Calculated properties

WRh5 (Cmmm) was studied in DFT (r2SCAN), where its L* equals 88, its a* equals 0.00, its CIELAB yellow-blue coordinate b* equals 1 and its chroma C* equals 1.
Au2InAsSe4 (P1) was studied in r2SCAN+rVV10, where its hole mass 20° off [101] equals 0.51 m_e, its hole mass 9° off [11−1] equals 1.0 m_e and its hole mass 6° off [1−10] equals 3.2 m_e.